CsNiCl3-type RbCoCl3(11-20) (6.9 Å slab) was studied in HSE06 hybrid DFT (remark: doubtful: the reference from which the result counts may be unsound), where its surface energy γ equals 0.11 J m⁻².

the Ru-Rh-Pt compound Ru2RhPt [#99] was studied in GGA-PBEsol (remark: without LO-TO splitting), where its highest phonon wavenumber at q = 0 (without LO–TO splitting) equals 227 cm^-1.